First-principles data

According to RPBE, the (001) face of pyrite platinum diphosphide (slab thickness = 5.7 Å) has an electron affinity of 4.8 eV. At the HSE06@PBE level, a sheet of 3R-MoS2 (R3m) (2 layers) (remark: doubtful) shows an electron affinity of 3.8 eV. In the lab, MoS2 (P63/mmc) shows an electron affinity of 4 eV. According to r2SCAN+rVV10, the (001) surface of wolframite InTaO4 (P2/c) (10.4 Å film) has an electron affinity of 3.7 eV. At the HSE06 level, a 2D sheet of ordered SnS1.5Se0.5 shows an electron affinity of 5.0 eV. According to PBE, neutral Sn on the Se site in a sheet of stannic selenide (in-plane strain ε_xx = ε_yy = +0.5%, 36 atoms per cell) (remark: doubtful) has an electron affinity of 5.2 eV. According to PBE+D3(BJ), the (001) face of ZnMg2O3 (Immm) (slab thickness = 13.6 Å) has an electron affinity of 3.0 eV. At the PW91 level, a 2D sheet of SnHfS4 (C2/m) (1L nanosheet) shows an electron affinity of 6.3 eV. At the r2SCAN level, a neutral Se vacancy in a sheet of Ge2SSe (32-atom cell) (remark: doubtful) shows an electron affinity of 3.6 eV. At the HSE06 level, the (110) surface of zinc-blende AlP (F-43m) (11.6 Å film) shows an electron affinity of 4.3 eV. At the PBE+D3 level, the (010) surface of Li2Ga2Se3S (Cm) (9.8 Å film) shows an electron affinity of 4.4 eV. According to BLYP, a (0001) film of GaAlO3 (about 9 Å thick, with Bi for the outermost Ga) has an electron affinity of 1.0 eV. At the PBE level, the (11-20) face of ordered In0.5Ga0.5P (P3m1) (slab thickness = 6.1 Å) shows an electron affinity of 4.4 eV. At the PBEsol level, a 2D sheet of ordered GaTe0.5Se0.5 (remark: doubtful) shows an electron affinity of 3.8 eV. According to r2SCAN, the (100) face of Si2CGe (Pmn21) (slab thickness = 8.5 Å) has an electron affinity of 4.5 eV. At the PBE level, a neutral Te vacancy (next to 3 Bi) in a sheet of GeBiSbTe4 (28-atom cell) (remark: doubtful) shows an electron affinity of 4.3 eV. At the PBE+D3(BJ) level, a 2D sheet of SnSSe (C2/m) (2L) shows an electron affinity of 5.3 eV. At the PBEsol level, the (110) face of HP3-silicon(IV) sulfide (slab thickness = 11.7 Å) shows an electron affinity of 4.3 eV. At the HSE06 level, the (111) face of vacancy-ordered double perovskite rubidium hexabromostannate(IV) (Fm-3m) (slab thickness = 19.1 Å) shows an electron affinity of 4.8 eV. At the LDA level, the (11-20) face of AlGa2In2P5 (R3m) (slab thickness = 4.0 Å) shows an electron affinity of 3.9 eV. According to rSCAN, a sheet of MoSe2 has an electron affinity of 3.8 eV. According to PBE+D4, the (11-20) face of ordered In0.5Ga0.5N (P3m1) (slab thickness = 6.7 Å) has an electron affinity of 4.5 eV. According to PBE, the (100) face of Al2GaPAs2 (I-4m2) (slab thickness = 8.0 Å) has an electron affinity of 4.2 eV. At the rSCAN level, the (100) face of GaB2N3 (Imm2) (slab thickness = 8.2 Å) shows an electron affinity of 3.5 eV. At the r2SCAN0 level, the (110) surface of YPaO4 (I41/amd) (5.7 Å film) shows an electron affinity of 0.7 eV.